DFT results

With r2SCAN meta-GGA, we obtain for ScY3O6 (R3) a volume per atom of 13.8 Å^3/atom.
Calculations on CrV2BC2 (Cmcm) with r2SCAN meta-GGA yield a volume per atom of 8.7 Å^3/atom.
Calculations on Mg3SbAs (C2/m) with r2SCAN+rVV10 yield an E_f of -0.63 eV atom⁻¹.
With r2SCAN+U, we obtain for FeF3 (R3) a magnetic moment per atom of 0.00 μB/atom.
Calculations on Ni2TiSc2Si3 (Cmcm) with GGA-PBE yield an E_f of -0.83 eV atom⁻¹.
Calculations on EuAuSi (Imm2) with r2SCAN meta-GGA yield a volume per atom of 21.3 Å^3/atom.
Calculations on SmSbSe (P4/nmm) with GGA-PBEsol yield an energy to promote an f electron to empty band states (Hubbard-I limit) of 6.7 eV.
With r2SCAN meta-GGA, we obtain for ZnCaK2F6 (Fm-3m) a volume per atom of 15.1 Å^3/atom.
With r2SCAN meta-GGA, we obtain for MnTaN (P4/nmm) a theoretical density of 11.95 g/cc, a signed distance to the hull of all other phases (positive above) of 130 meV/atom, an atomization energy per atom of 6.10 eV atom⁻¹ and a density of states at the Fermi level of 0.45 per eV per atom.
Calculations on PdBr2 (R-3m) with r2SCAN+rVV10 yield a magnetic moment per atom of 0.00 μB/atom.
Calculations on monoclinic perovskite MnBiO3 (C2/c) with r2SCAN+U yield a theoretical density of 8.30 g/cc and a signed distance to the hull of all other phases (positive above) of 22 meV/atom. As measured, MnBiO3 (perovskite) has a density of 8.43 g/cm³ (from unit-cell volume).
With r2SCAN+U, we obtain for Co5O8 (Imm2) an E_f of -1.07 eV atom⁻¹.
Calculations on AlIr2Fe2 (I4/mmm) with r2SCAN meta-GGA yield a largest atom-resolved magnetic moment of 3.22 μB, a μ_0M_s of 1.29 T, an absolute DOS spin polarization at EF of 20 % and an energy gain of the FM state over the most stable alternative spin configuration of 32 meV per magnetic atom.
Calculations on NaCaNi4As4 (P4/nmm) (element: Ni) with PBEsol, harmonic yield a minimum PBEsol ω_opt at Γ (< 0 if imaginary) of 35 cm^-1, a highest zone-centre vibrational frequency in PBEsol neglecting LO–TO splitting of 255 cm^-1, a lowest cell-doubling zone-boundary phonon frequency from PBEsol (imaginary frequencies given as negative) of 18 cm^-1, a most negative phonon frequency (PBEsol, 0 if no imaginary modes) of 0 cm^-1, a PBEsol highest phonon frequency ω_max of 255 cm^-1 and an average phonon frequency (PBEsol) of 167 cm^-1.
With r2SCAN+rVV10, we obtain for Cs4AsI (P4/mmm) a volume per atom of 55.6 Å^3/atom.
Calculations on Nb2Ag5KO8 (P-4) with r2SCAN meta-GGA yield a volume per atom of 16.9 Å^3/atom.